Calculations on Ti6In2N in P-3m1, #164 with PET-OMat-S (machine-learned potential) yield a volume per atom of 16.4 Å^3/atom.

With PBEsol, we obtain for Zn2STe in P-4m2 (+1.6% uniaxial strain along [001], other dimensions held) a strain energy Es of 0.933 meV atom⁻¹ and a σ (uniaxial, tension positive) of 1.333 GPa.

Calculations on ordered Sn0.5Ge0.5 in P-3m1, #164 with HSE06 yield a computed band gap of 0.00 eV.

With r2SCAN+D3(BJ), we obtain for NbSnSSe3 in P3m1, #156 a DOS within ~0.2 eV of EF of 0.624 states/eV per atom.